## baddeleyite-type HfO2, lanthanum atom occupying a hafnium lattice site complexed with interstitial hydrogen, N↑ − N↓ equivalent to 0 μB at q = 0 and 1 μB at q = -1
HISS results
remark: one charge is never the lowest (negative U); from an extrapolated curve; such values missed their lab check
Franck–Condon energy EFC in final charge state -1, from the ground-state geometry of initial charge state 0: 0.90 eV
Huang–Rhys factor in charge state -1, starting from the geometry of charge state 0: 24

## layered hexagonal (held flat) AlN with La on 8.33% of the cation sites, clamped to the wurtzite phase's (0001) plane at -1% biaxial strain, one quasi-random Al44La4N48 cell
r2SCAN results
remark: not checked against measurements
lattice constant a: 3.152 Å
lattice parameter c: 5.051 Å

## wurtzite AlN co-doped with Zn (16.7% of cation sites) and Si (16.7% of cation sites), stress-free, one Al32Zn8Si8N48 SQS, most favourable unconstrained ferroelectric reversal path identified in a cell of 48 f.u.
HSE06 on r2SCAN+rVV10 geometries results
calculated band gap (at the transition state): 3.7 eV

## zinc-blende GaAs (space group F-43m), nitrogen atom occupying an arsenic lattice site complexed with a missing gallium atom, charge -2, spin 1/2, about C1 symmetry, nucleus: N with 3 Ga at 1.92 Å, part of the defect, 4.27 Å from the atom with the most spin
HSE06 results
smallest-magnitude principal value of the ¹⁴N hyperfine tensor: -0.11 MHz
¹⁴N principal hyperfine coupling constant (middle by magnitude): -0.18 MHz
A(¹⁴N) principal value (largest in magnitude): 0.24 MHz
core contribution to A_iso(¹⁴N): -0.12 MHz